Crystal, Space group, System, Theory, Remark, Result
W at the coherent interface of Rh(111) with Ru(0001), -, "one solute atom per 0.75 nm², matched at 1:1 surface cells, rotated by 0°, Ru strained by -0.6% and -0.6%", RPBE, "not checked against measurements; an idealized interface, with no sites tried inside the Ru", segregation energy from a substitutional site in bulk Rh (negative if bound) (most stable site) 0.16 eV
Mg₃Pt, "P6₃cm, hexagonal", r2SCAN structure, LAK + Boltzmann transport with a constant relaxation time, the same calculation in r2SCAN missed its lab check on Hall coefficients for a constant mean free path; may not be converged, ordinary weak-field Hall coefficient at 295 K (negative if electron-like) (field along a) 4.01 ×10⁻¹⁰ m³/C; ordinary weak-field Hall coefficient at 295 K (negative if electron-like) (field along c) 0.733 ×10⁻¹⁰ m³/C; ordinary weak-field Hall coefficient at 295 K (negative if electron-like) (averaged over directions) 2.92 ×10⁻¹⁰ m³/C
α-quartz SiO₂(0001) with a geminal silanol density of 9.7 nm⁻², -, "etch step (*O)2SiF(OH) + HF(g) + H2O(g) → (*O)2SiF2 + H2O(g) + H2O(g) (HF replacing OH, with H2O as the proton's relay), 1.44 nm² cell", RPBE//r²SCAN+rVV10, r2SCAN+rVV10 missed its lab check on barriers, "activation barrier (from the adsorbed state) 1.22 eV; transition-state energy (relative to the separated reactants) 0.69 eV; reverse barrier (from the adsorbed products) 1.18 eV; overall barrier (largest rise from any state to a later one, desorption included) 1.22 eV"
the reaction Rh(MeCp)(chd)* → Rh(cyclo[C(CH2)CHCHCHCH])(chd)* + H* on Rh(111), -, "chd: 1,3-cyclohexadiene", harmonic transition-state theory on optB88-vdW//rev-vdW-DF2, "the same calculation in rev-vdW-DF2 missed its lab check on barriers; an adsorbate's ring lies on the surface, and has nearly left its metal", "log10 of the backward rate constant in s⁻¹ (300 °C, per site at unit coverages) -8.3"
columbium, "Im-3m, cubic", Y_Nb center, PBEsol on r²SCAN geometries, not checked against measurements, solution energy (against bulk Y) 1.50 eV
sapphire (aluminium oxide), -, "(Ge_Al–Mg_Al) defect complex, in its lowest form at each charge", HSE06, the pair may not be bound; not checked against measurements, "relaxation volume (charge -2, Fermi level at the valence band top) 17.5 Å³; relaxation volume (charge -2, Fermi level at the conduction band bottom) 1.1 Å³; slope of the formation energy with tensile biaxial strain in the (001) plane (charge -2, Fermi level at the valence band top) -702 meV/%; slope of the formation energy with tensile strain under uniaxial stress along [100] (charge -2, Fermi level at the valence band top, minimum over orientations) -271 meV/%; slope of the formation energy with tensile strain under uniaxial stress along [100] (charge -2, Fermi level at the valence band top, maximum over orientations) -230 meV/%"
hafnium zirconate, "Pc, monoclinic", "(C_O–N_O) defect complex, polar orthorhombic phase, Hf and Zr in alternate (001) planes, charge +3, at a 4-fold site of O and a 3-fold site of O, C1 symmetry, local vibrational mode: the 3rd highest of 3", HSE06 at r²SCAN's lattice, "its lab check passed, but had no case like this; the structure may be metastable in r2SCAN; may lie within the host's longitudinal optical band", harmonic wavenumber 838 cm-1
otherwise bare amorphous InGaZnO₄ slab carrying 7.7 adsorbed HBr per nm², -, 1.16 nm² cell, r²SCAN+rVV10, "a rebuilt layer, which a real surface needn't reach; from a provisional projection; one patch of a glass that a learned potential made", mean ICOHP of the intact back bonds to O before the modification (lifted surface In bonded to 2 Br of the added atoms) -5.23 eV; mean ICOHP of the intact back bonds to O after the modification (lifted surface In bonded to 2 Br of the added atoms) -3.12 eV